Zr3PdSi3 in C2/m, no. 12, +4.5% biaxial strain in the (001) plane by PET-OMAD-S (machine-learned potential) → energy relative to the unstrained cell 50.38 meV/atom, mean in-plane stress, positive in tension 10.05 GPa
Be3Zn3S4Te2 in P3m1, -0.75% biaxial strain in the (0001) plane by PBEsol → energy relative to the unstrained cell 1.210 meV/atom, mean in-plane stress, positive in tension -1.234 GPa